ordered Al0.75Ga0.25Te0.5Se0.5, atomically thin sheet | r2SCAN (remark: doubtful: it includes the strain energy of another functional's geometry) | ΔE_mix vs. isostructural 2D Al2TeSe and 2D Ga2TeSe: 11.06 meV per atom